DFT results

Mn solute at the (10-12)[1-210] STGB in hcp Ru, substituting for Ru, 5.84 solute atoms per nm² by PBEsol + Landauer transport (remark: the same calculation in r2SCAN missed its lab check on pure metals' clean boundaries; the functionals differ widely on the added resistance; what a magnetic solute adds depends strongly on the functional; the functionals differ on the solute's moment; may not be converged; its magnetic state is unsure) => RA_doped − RA_clean -0.041 fΩ m², specific resistance (resistance × area) 0.504 fΩ m², average probability of electron reflection 46.6 %, conductance per area from the Landauer formula 0.9254 ×10¹⁵ S/m²